Simulation summary

With DFT (r2SCAN), we obtain for CsBeF3 (Pnma) an energy above hull (E_hull) of 0.0 meV atom⁻¹, an atomization energy per atom of 4.81 eV per atom and a density of 3.62 g/cc. Calculations on HfTe5 (hafnium telluride) (Cm) with r2SCAN+rVV10 yield an energy above hull (E_hull) of 40 meV atom⁻¹, an atomization energy per atom of 3.66 eV per atom, a density of 6.97 g/cc and a formation energy with SOC of -0.457 eV per atom. Measurements on HfTe5 (Cmcm) find a density of 6.858 g/cm³ (X-ray lattice constants). With DFT (r2SCAN), we obtain for PrP3O9 (C2221) (remark: 4f levels left out) an energy above hull (E_hull) of 0.0 meV atom⁻¹ and a density of 3.52 g/cc. Calculations on MgAs2F12 (P-1) with r2SCAN+rVV10 yield an energy above hull (E_hull) of 0.0 meV atom⁻¹, an atomization energy per atom of 3.87 eV per atom and a density of 3.80 g/cc. With r2SCAN+rVV10, we obtain for Ge4TeSe3 (Pmn21) an energy above hull (E_hull) of 69 meV atom⁻¹, an atomization energy per atom of 3.49 eV per atom, a density of 5.62 g/cc and a formation energy with SOC of -0.126 eV per atom. Calculations on MnPS3 (C2/m) with r2SCAN+rVV10 yield an energy above hull (E_hull) of 0.0 meV atom⁻¹, an atomization energy per atom of 3.92 eV per atom and a density of 2.96 g/cc. Calculations on Na2BO2(OH) (Pnma) with DFT (r2SCAN) yield an energy above hull (E_hull) of 0.0 meV atom⁻¹, an atomization energy per atom of 4.78 eV per atom and a density of 2.41 g/cc. Calculations on Ga2ZnSe3S (P1) with DFT (r2SCAN) yield an energy above hull (E_hull) of 4 meV atom⁻¹, an atomization energy per atom of 3.32 eV per atom and a density of 4.81 g/cc.